DFT results

formula & case & method & lattice parameter a [Å] & b lattice parameter [Å] & average nearest-neighbor distance ⟨d$_{NN}$⟩ [Å] & thickness d from the bottommost to the topmost atom [Å] \\
\hline
CaSc$_{4}$Pd$_{5}$ & (110)-oriented film, about 9 Å thick (on the ordered crystal's own axes) & PBEsol & 4.680 & 16.60 & 2.707 & 7.630 \\